- Nb3Ni2 in I4/mmm, (001) slab: RPA, on RPBE's structures E_ads(H) from the RPA -0.50 eV, RPA adsorption energy of CO -1.07 eV, RPA adsorption energy of H relative to that of CO 0.57 eV
- YPdCu in Cmcm, (021) slab: r2SCAN surface energy per unit area 1.30 J/m²
- NaCdBi in Pnma, (210) slab: r²SCAN+rVV10 surface energy per unit area 0.49 J/m²
- In(OH)3 (indium(III) hydroxide) in R-3: r2SCAN B0 79 GPa [lab value: In(OH)3 (Im-3): bulk modulus 99 GPa]
- Nb4WSi3 in I4/mcm, (211) surface: r2SCAN work function 4.33 eV
- Mn2FeB2 in P4/mbm: r2SCAN calculated bandgap 0.00 eV
- GdCu3Al2 in Cmmm, (110) surface: the study of adsorption in BEEF-vdW (on RPBE's structures) BEEF-vdW ensemble uncertainty in the H adsorption energy 0.11 eV, standard deviation σ_BEEF of the binding energy of adsorbed CO 0.46 eV, BEEF-vdW error estimate for the adsorption energy of H relative to that of CO 0.39 eV
- Sc4TlAl in P-6m2: r2SCAN largest local moment 0.38 μ_B, Js 0.16 T, abs((N_↑ − N_↓)/(N_↑ + N_↓)) at EF 75 %, energy of the lowest non-ferromagnetic order relative to the ferromagnetic state 11 meV per magnetic atom